{"formula": "O_i in a-In-Ga-Zn-O (In:Ga:Zn = 2:1:1)", "xc": "HISS", "remark": "a learned potential made the glass; not checked against measurements, and a related check on crystals missed", "site-to-site spread (1σ) in the (0/-2) defect level position above E_v [eV]": 0.16}